DFT results

TaWMo2C4 (P3m1)
functional: PET-OMat-S (machine-learned potential)
remark: without LO-TO splitting
highest optical phonon frequency at Γ: 723 cm^-1